First-principles data

| formula | symmetry | case | method | remark | result |
|---|---|---|---|---|---|
| MgCuIn | Pnma, #62 | - | r2SCAN | - | E_f -0.10 eV/atom |
| LuNi2B2 | C2/c | - | r2SCAN | - | G 73.5 GPa; elastic modulus (E) 194 GPa |
| MgPd2Cd | P4/mmm | no spin | r2SCAN | - | E_f -0.59 eV/atom |
| Cu2MgS2 | P-3m1, #164 | - | r2SCAN+rVV10 | - | volume 15.3 Å³/atom |
| CsCdSbTe3 | Cmcm | - | HSE06 | - | calculated Eg 0.70 eV |
| MnIr3 | Pm-3m, #221 | - | r2SCAN | - | E_f -0.22 eV/atom |
| AgZrSe2 | P-3m1, #164 | - | r2SCAN+rVV10 | - | relative mass loss Δm/m0 for the first Se removal step 11.1 % |
| AgPbTeF | P4/nmm, #129 | - | r2SCAN+rVV10 | - | net spin moment 0.00 μ_B/atom |
| Cs3PO4 | Cc, #9 | - | PBE | - | theoretical density 4.37 g/cm3; decomposition energy (negative if stable) 21 meV per atom; atomization energy per atom 4.37 eV/atom |
| Sr3(CN2)NCl | P3m1, #156 | - | HSE06 | - | calculated min. direct gap 2.30 eV |
| DyWB3 | P21/m | - | PBE | 4f moments left out | net spin moment 0.00 μ_B/atom |
| FeMo3S4 | P-1, #2 | - | r2SCAN | - | maximum spin polarization of the current over all directions 0.0 %; maximum altermagnetic splitting ΔE_max 0.00 eV; average altermagnetic spin splitting 0.000 eV |
| CaCu3O4 | Pm-3n | - | PBE | - | net spin moment 0.00 μ_B/atom |
| BeCN2 | I-4m2, #119 | compare: structure | RPBE against the same structure | - | ΔE (RPBE) relative to the lower-lying structure in the trial report 16 meV per atom |
| CaMg5P4 | P-3m1, #164 | - | HSE06 | - | E_f -0.91 eV/atom |
| Ti3Fe2CoAs3 | Amm2, #38 | - | r2SCAN | - | theoretical density 7.24 g/cm3; decomposition energy (negative if stable) 67 meV per atom; atomization energy per atom 4.78 eV/atom; density of states at the Fermi energy 0.41 per eV per atom |
| K2PtBr6 | P4/mnc, #128 | - | PBE | - | net spin moment 0.00 μ_B/atom |
| ordered ZrSe1.5S0.5 | P-3m1, #164 | - | r2SCAN+rVV10 | - | E_f -1.62 eV/atom |
| PCl3 | P21, #4 | - | r2SCAN+D4 | - | E_f -0.86 eV/atom |
| SrLaRu4As4 | Cmmm, #65 | - | r2SCAN | - | volume 19.4 Å³/atom |
| Na4NiO4 | Cmcm, #63 | - | HSE06 | - | Heyd–Scuseria–Ernzerhof (HSE06) energy gap Eg 1.93 eV |
| NpSe2 | Cmcm, #63 | - | r2SCAN | - | E_f -1.68 eV/atom |
| MnNi3CuIn | R3m | - | r2SCAN | - | volume 12.9 Å³/atom |
| GdClF | R3m, #160 | - | r2SCAN+rVV10 | - | theoretical density 5.89 g/cm3; decomposition energy (negative if stable) 194 meV per atom; atomization energy per atom 5.17 eV/atom |